DFT-LDA gives cubic caesium cadmium chloride (space group Pm-3m, no. 221) a polycrystalline shear modulus in the Voigt-Reuss-Hill approximation of 18.61 GPa, a Hill Young's modulus EH of 48.54 GPa, a Poisson's ratio νH in the Hill approximation of 0.304, a polycrystalline P-wave velocity of 3.940 km/s and a S-wave velocity of the polycrystalline material of 2.089 km/s.